First-principles data

hexagonal ZnO(0001)B/trigonal ZrSe₂(0001) heterointerface, lattice match 2 | r²SCAN+rVV10 with HSE06 band edges | valence offset (film less substrate): -0.393 eV | conduction offset (film less substrate): 1.28 eV
LaRuSi (space group P4/nmm), partner: MgO(001) | r²SCAN+rVV10 | work of adhesion to MgO(001) by r2SCAN+rVV10: 0.54 J/m² | wetting ratio with MgO(001) by r2SCAN+rVV10: 0.46 | energy of the interface with MgO(001) by r2SCAN+rVV10: 1.31 J/m²
Gd₃ZrO (space group Pm3̄m) | r²SCAN (remark: the crystal is unstable) | energy given off on taking up solid Mg: 0.45 eV per Mg atom
Ta(110) on a Ta₂O₅(111) substrate | r²SCAN+rVV10 | spacing: 1.31 Å